MgMnO6PbZn [R3, no. 146] by PBEsol+U → average electron effective mass 1.47 m0
S4Sb6Te5 [C2/m, no. 12] by rev-vdW-DF2 → average electron effective mass 0.19 m0
S5TeW3 [Cm, no. 8] by rev-vdW-DF2 (remark: doubtful) → average electron effective mass 0.53 m0
LiTlCl4 [C2/m] by HSE06+D3 → average electron effective mass 0.55 m0
AlGa2NP2 [I-4m2, no. 119] by DFT (r2SCAN) → average electron effective mass 0.20 m0
S5TeZr3 [P31m, no. 157] by DFT (LDA) → average electron effective mass 0.60 m0
alpha-I2Zr, two-dimensional (2D) nanosheet, 2-layer stack by r2SCAN+D3(BJ) → average electron effective mass 0.62 m0
Cs2Se3 [Cmc21] by DFT (r2SCAN) → average electron effective mass 0.53 m0
I2La2Pb [P-3m1, no. 164], two-dimensional (2D) nanosheet, 2-layer stack by r2SCAN+rVV10 → average electron effective mass 0.29 m0
RbTiSe2 [C2/c] by r2SCAN+rVV10 (remark: doubtful) → average electron effective mass 1.83 m0
BiCl6CuTl [C2, no. 5] by DFT (r2SCAN) (remark: doubtful) → average electron effective mass 1.93 m0
AgCl3Sn [R-3, no. 148] by DFT (r2SCAN) → average electron effective mass 0.75 m0
Al3In2GaP4As2 [Cm] by DFT (PBEsol) → average electron effective mass 0.13 m0
HfSn4S9Se [Cm], sheet, 1 layer by rVV10 → average electron effective mass 0.86 m0
Ga2TeSe [Pnma], sheet, 2 layers by TASK (remark: doubtful: the cells may be in different spin or electronic states, so their differences needn't come from the stated change) → average electron effective mass 0.29 m0
I6Mg2V [C2/m, no. 12], two-dimensional (2D) nanosheet, layer count 1 by DFT (LDA) → average electron effective mass 1.46 m0
GeO [Pca21, no. 29] by HSEsol → average electron effective mass 0.84 m0
Cd3HgS4 [Amm2, no. 38] by HSE12 → average electron effective mass 0.15 m0
AgInP2Se6 [P-31c, no. 163] by r2SCAN+D3(BJ) → average electron effective mass 0.21 m0
BeZn2Hg2Te5 [Pm] by r2SCAN-L → average electron effective mass 0.07 m0
Be2Si2As3P [C2] by DFT (PBEsol) → average electron effective mass 0.35 m0
MgS3Te2Zn4 [R3m, no. 160] by DFT (PBEsol) (remark: doubtful: the gap is so narrow that the bands may be inverted) → average electron effective mass 0.13 m0
BeGe2MgP3Sb [P1, no. 1] by r2SCAN+rVV10 (remark: doubtful) → average electron effective mass 0.23 m0
GeC [Cmc21] by DFT (PBEsol) (remark: doubtful) → average electron effective mass 0.39 m0
CrNa2O4 [I-42m, no. 121] by optPBE-vdW → average electron effective mass 2.97 m0
AsSe2 [C2/m] by rev-vdW-DF2 (remark: doubtful) → average electron effective mass 0.14 m0
CdHgMg2Te4 [Cm, no. 8] by HLE16 → average electron effective mass 0.15 m0
Ba2BiLi2Sb [P-6m2, no. 187] by DFT (PBEsol) → average electron effective mass 0.32 m0
ZnCdSi2As4 [C2] by GLLB-SC → average electron effective mass 0.09 m0
Ga2SSe [R3m, no. 160], two-dimensional (2D) nanosheet, 2-layer stack by DFT (LDA) → average electron effective mass 0.40 m0
perovskite CsCaH3 [Pm-3m] by HSEsol → average electron effective mass 0.42 m0
ScInS3 [Cmc21], sheet, 2 layers by TM (remark: doubtful) → average electron effective mass 0.82 m0